Formula; Case; Theory; Remark; q_Si (IAO, ground state) [e]
HfO2/SiO2 on Si(001) (model 2); "Si atom (bonded to 1 H at 1.49 Å and 3 Si at 2.32 to 2.37 Å; 0.7 Å into the Si from the Si/SiO2 interface at the channel's upper face) in a stack"; HSE06; one small model of the interface; 0.07
nitrided SiO2 on Si(110); "Si atom (bonded to 3 O at 1.60 to 1.62 Å and 1 N at 1.72 Å; 0.9 Å into the amorphous SiO2 from the interface) in a stack"; HSE06; one small model of the interface; 1.72
SiO2 layer on the 4H-SiC(11-20) surface; "Si atom (bonded to 4 O at 1.61 to 1.64 Å; 2.8 Å from the defect's centre; 5.1 Å into the amorphous SiO2 from the interface) at an O vacancy (charge +2; 4.0 Å into the amorphous SiO2 from the interface) in a stack"; HSE06; one small model of the interface; 1.85